Computed values

| Formula | Case | Theory | Remark | IR intensity per cell from the dynamic dipole normal to the surface [km/mol] |
|---|---|---|---|---|
| low-cristobalite SiO2(101) (single-silanol coverage: 4.9 nm⁻²) | band of the wag of SiH2 bonded to two O (mixed with the Si-O stretch of OH bonded to Si; one mode per cell) at the reacting site after the step O-SiH2I* + H2O → O-SiH2(OH)* + HI (earlier: SiH2I2 binds at O-H and loses I as HI), cell area 1.6 nm² | rev-vdW-DF2 | not checked against measurements; the product may have lower forms | 3.1 |